First-principles data

| Compound | Symmetry | Case | Method | Remark | Result | observed |
|---|---|---|---|---|---|---|
| As3BiPu4 | Pm-3m | - | HSE06 hybrid DFT | - | density of states within about 0.2 eV of the Fermi level 1.054 states/eV per atom; spin polarisation near the Fermi level 99.09 %; largest spin moment on one atom 4.945 μB | - |
| Ag3Ni2Y3 | P-62m | - | GGA-PBEsol | doubtful: the average over energy may be far from the value at the Fermi level itself, and can even change the other way | density of states within about 0.2 eV of the Fermi level 0.708 states/eV per atom | - |
| TaNbPd6 | P-6m2 | +1% biaxial strain in the (11-20) plane | r²SCAN+SOC | - | density of states within about 0.2 eV of the Fermi level 0.486 states/eV per atom | - |
| Au3BaGe | I4mm | - | GGA-PBEsol | - | density of states within about 0.2 eV of the Fermi level 0.405 states/eV per atom | - |
| BaCuGa3 | I4mm | biaxially strained by +1.6% in the (001) plane | r2SCAN meta-GGA | - | density of states within about 0.2 eV of the Fermi level 0.408 states/eV per atom; energy relative to the unstrained cell 2.786 meV/atom; mean in-plane stress, positive in tension 1.260 GPa | - |
| HfIrSi | P-62m | lattice fixed to that of TiIrSi | TASK | - | density of states within about 0.2 eV of the Fermi level 0.353 states/eV per atom | - |
| Pt5PbP | P4/mmm | +1.2% biaxial strain in the (110) plane | SG4 | - | density of states within about 0.2 eV of the Fermi level 0.364 states/eV per atom; energy relative to the unstrained cell 5.502 meV/atom; mean in-plane stress, positive in tension 4.492 GPa | - |
| AgIn8 | I4/mmm | at p = 2 GPa | WC | - | density of states within about 0.2 eV of the Fermi level 0.436 states/eV per atom | - |
| PbHg4S5 | I4/mmm | at 0.5 GPa | GGA-PBEsol | - | density of states within about 0.2 eV of the Fermi level 0.318 states/eV per atom | - |
| CuMgZr | P4/nmm | - | HISS | - | density of states within about 0.2 eV of the Fermi level 0.283 states/eV per atom | - |
| AgTiZn2 | Fm-3m | - | WC | - | density of states within about 0.2 eV of the Fermi level 0.624 states/eV per atom; mean Fermi velocity 3.364 10⁵ m/s | - |
| niobium monocarbide (NbC) | F-43m | - | r2SCAN meta-GGA | - | density of states within about 0.2 eV of the Fermi level 0.435 states/eV per atom; mean Fermi velocity 5.937 10⁵ m/s; shear modulus (Hill average) 76.84 GPa; Young's modulus (Hill average) 206.1 GPa; energy relative to the rocksalt structure 541.5 meV/atom; Poisson's ratio (Hill average) 0.341 | NbC (Fm-3m): shear modulus = 182 GPa, Young's modulus = 580 GPa, Poisson's ratio = 0.22 (298 K) |